First-principles data

- Bi2AsTe in R-3m, (10-10) surface, 5.2 Å film: DFT (r2SCAN) (remark: doubtful) density of states within about 0.2 eV of the Fermi energy 0.245 states/eV per atom
- YAu4 in C2/m, (001) surface, 9.4 Å film: hybrid DFT (HSE06) density of states within about 0.2 eV of the Fermi energy 0.294 states/eV per atom
- Rh8Pt3 in C2/m, Fe substituting for Rh (site 1 of 4), 1 in 24: optPBE-vdW (remark: doubtful: it includes the strain energy of another functional's geometry) energy of substitution -0.42 eV
- CdZn2S3 in P31m, (10-10) surface, 5.8 Å film: SG4 conduction band minimum below the vacuum level 3.55 eV